Computed values

compound & space group & system & theory & calculated bandgap energy [eV] \\
\hline
Sr3Lu4O9 & No. 12 & - & r2SCANh & 4.34 \\
In2HfWO8 & No. 1 & - & r2SCANh & 4.00 \\
Na3AcCl6 & No. 14 & - & HSE & 6.36 \\
Pd2Sn4Sb3 & No. 166 & without spin polarization & r²SCAN & 0.00 \\
LuAuO2 & No. 194 & - & HSE & 3.58 \\
Mg2HfZrN4 & No. 74 & - & HSE & 1.77 \\
Cr2Ta4O13 & No. 12 & - & GGA-PBE & 1.42 \\
HgCdSe2 & No. 115 & - & HSE06+D3 & 0.69 \\
cubic CaSiO3 perovskite & No. 221 & - & r2SCAN0 & 7.55 \\
Lu2GaAlO6 & P21/c & - & HSE & 6.70 \\
Sr2BC2N2(CN) & No. 160 & - & r²SCAN & 1.63 \\
Li2CaC & No. 166 & - & HSE & 0.00 \\
Rb3K2I5 & No. 12 & - & r²SCAN & 4.24 \\
Ba5As2Te2 & C2/m & - & r²SCAN & 1.10 \\
NaYW2O8 & I-4 & - & HSE & 5.42 \\
Li4GeO3(O2) & No. 6 & - & HSE & 4.08 \\